* Rh5Sr2B4 (space group Fmmm, No. 69): r²SCAN heat of formation -0.6 eV atom⁻¹
* SnBeAg2Se4 (space group I-42m, No. 121): r²SCAN ρ 5.60 g/cm^3, E_compound − E_competing phases 39 meV/atom, cohesion energy 3.28 eV atom⁻¹
* ZnPtO3 (space group R-3): r²SCAN+rVV10 calculated E_gap 2.0 eV
* ScTi (space group P-6m2), (10-10) surface: r²SCAN specific surface energy 1.5 J m-2
* Al2IrSi2 (space group C2/m, No. 12): GGA-PBEsol shear modulus G 62 GPa, Young's modulus (Y) 163 GPa
* Sn3NiCa3 (space group C2/m, No. 12): r²SCAN+rVV10 heat of formation -0.7 eV atom⁻¹
* Fe2K4O5(001) (space group P21/c, No. 14): r²SCAN specific surface energy 0.4 J m-2
* SiTeS (space group P21/c, No. 14): r²SCAN+rVV10 calculated E_gap 2.1 eV